We ran r2SCAN+rVV10 on the (011) surface of CuInTeS [I2$_1$2$_1$2$_1$] (terminated by a half layer of S over Cu) and found that its surface energy per unit area is 0.6 J/m^2.

When the (001) surface of BaTb$_2$S$_4$ [Pnma] (terminated by S over BaS) is calculated with r2SCAN+rVV10, the surface energy per unit area is 0.8 J/m^2.